According to harmonic transition-state theory on optB88-vdW//rev-vdW-DF2, silicon-assisted abstraction MoCl5* + Si* → MoCl4* + SiCl* on Mo(110) precovered with 10.7 Si per nm² (simulation cell of 1.12 nm² in the surface plane) (remark: the same calculation in rev-vdW-DF2 missed its lab check on clean surfaces' barriers; an adsorbed state may be short-lived; it may split as it lands; the saddle has no imaginary mode on a rigid slab; the barrier may be too low, as DFT didn't follow the whole path; DFT didn't follow the whole path; may be too fast, as any rise to the separated fragments isn't counted) has a log10 of the forward rate coefficient in s⁻¹ per surface site at 200 °C, for unit coverages of the reactants of 6.7, a log10 of the forward rate coefficient in s⁻¹ per surface site at 300 °C, for unit coverages of the reactants of 7.6 and a log10 of the forward rate coefficient in s⁻¹ per surface site at 400 °C, for unit coverages of the reactants of 8.1.
At the harmonic transition-state theory on RPBE//rev-vdW-DF2 level, the surface dissociation step CH3Br* + * → CH3* + Br* on Al/Sc-terminated Al3Sc(111) shows a 200 °C forward rate constant, log10(k/s⁻¹) of 9.7, a 300 °C forward rate constant, log10(k/s⁻¹) of 10.5, a 400 °C forward rate constant, log10(k/s⁻¹) of 11.0, a log10 k_b (s⁻¹ per site, unit coverages) at 300 °C of -1.6 and a log10 of the reaction probability per incident gas molecule at 300 °C of -3.6.
According to harmonic transition-state theory on rev-vdW-DF2, the reaction CCHCHCHC* → CHCHCHC* + C* on Ir(111) (remark: this method missed its lab check on barriers) has a 200 °C forward rate constant, log10(k/s⁻¹) of -4.9, a 300 °C forward rate constant, log10(k/s⁻¹) of -1.9, a 400 °C forward rate constant, log10(k/s⁻¹) of 0.2 and a log10 k_b (s⁻¹ per site, unit coverages) at 300 °C of 3.6.
At the harmonic transition-state theory on rev-vdW-DF2 level, cleavage of chlorine from surface-bound SiH3Cl, with SiH3 and Cl both staying adsorbed, on TaSi2(10-12) terminated by silicon (remark: this method missed its lab check on barriers; it probably has a faster way to split) shows a 200 °C forward rate constant, log10(k/s⁻¹) of 9.9, a 300 °C forward rate constant, log10(k/s⁻¹) of 10.3, a 400 °C forward rate constant, log10(k/s⁻¹) of 10.7, a log10 k_b (s⁻¹ per site, unit coverages) at 300 °C of 6.0 and a log10 of the reaction probability per incident gas molecule at 300 °C of 0.0.
At the harmonic transition-state theory on rev-vdW-DF2 level, the reaction CH* → C* + H* on Ru(10-15) (remark: this method missed its lab check on barriers) shows a 200 °C forward rate constant, log10(k/s⁻¹) of 5.1, a 300 °C forward rate constant, log10(k/s⁻¹) of 6.5, a 400 °C forward rate constant, log10(k/s⁻¹) of 7.5 and a log10 k_b (s⁻¹ per site, unit coverages) at 300 °C of 5.5.
According to harmonic transition-state theory on optB88-vdW//rev-vdW-DF2, CH3C* -> CH2C* + H* on RhSi(011) with the MnP structure, Si-terminated, in the b < a < c setting (remark: the same calculation in rev-vdW-DF2 missed its lab check on barriers) has a 200 °C forward rate constant, log10(k/s⁻¹) of 6.8, a 300 °C forward rate constant, log10(k/s⁻¹) of 7.8, a 400 °C forward rate constant, log10(k/s⁻¹) of 8.5 and a log10 k_b (s⁻¹ per site, unit coverages) at 300 °C of 7.3.
According to harmonic transition-state theory on optB88-vdW//rev-vdW-DF2, the reaction Si(CH3)3(N(C(CH3)(NCH(CH3)2))(CH(CH3)2))* → iPr-amd* + Si(CH3)3* on Co(0001) (iPr-amd: N,N'-diisopropylacetamidinate) (remark: the same calculation in rev-vdW-DF2 missed its lab check on barriers) has a 200 °C forward rate constant, log10(k/s⁻¹) of -6.1, a 300 °C forward rate constant, log10(k/s⁻¹) of -3.1, a 400 °C forward rate constant, log10(k/s⁻¹) of -1.1, a log10 k_b (s⁻¹ per site, unit coverages) at 300 °C of -11.2 and a log10 of the reaction probability per incident gas molecule at 300 °C of -11.1.
According to harmonic transition-state theory on rev-vdW-DF2, the reaction Co(C2H4)Cl* → CoCl* + C2H4* on Al/Co-terminated CoAl(110) (remark: this method missed its lab check on barriers) has a 200 °C forward rate constant, log10(k/s⁻¹) of 8.5, a 300 °C forward rate constant, log10(k/s⁻¹) of 9.4 and a 400 °C forward rate constant, log10(k/s⁻¹) of 10.1.